cubic Rh₃Ru (Pm3̄m) by GW (G₀W₀@PBEsol) -> density of states within about 0.2 eV of the Fermi level 1.163 states/eV per atom, mean Fermi velocity 5.097 10⁵ m/s